{"compound": "amorphous indium gallium zinc oxide with an atomic ratio of In:Ga:Zn = 5:1:6", "system": "O atom (bonded to 4 In; 2.67 Å from the defect) at an O vacancy holding one H (charge -1; as H on metal; the missing O was bonded to 2 In and 2 Zn; nearest metals Zn at 2.0 Å, In at 2.0 Å, Zn at 2.2 Å, In at 2.4 Å and Zn at 3.1 Å)", "method": "r2SCAN meta-GGA", "remark": "such values missed their lab check; a learned potential made the glass; it may ionize in a larger cell; metals trap two of the electrons, and in HSE06 such forms are almost never as stable as charge +1", "quadrupole coupling C_Q of ¹⁷O [MHz]": -2.12, "field-gradient asymmetry η": 0.10}